| Compound | Case | Functional | Remark | Result |
|---|---|---|---|---|
| KI | Schottky pair, rock-salt | RPA+ on r2SCAN's orbitals | - | formation energy (far apart and fully charged) 2.16 eV |
| rock salt BaO | cation–anion Schottky pair | RPA+ on HSE06's orbitals | not checked against measurements | formation energy (far apart and fully charged) 3.44 eV |
| orthorhombic YF₃ | neutral F vacancy (on the site with bonds of Y 2.29, Y 2.30, Y 2.30 Å), neutral charge state, unpaired electrons: 1 | HSE06 | not checked against measurements | formation energy (against half a free F2 molecule) 6.64 eV |
| rock salt SrS | cation–anion Schottky pair | RPA+ on r2SCAN's orbitals | not checked against measurements | formation energy (far apart and fully charged) 5.84 eV |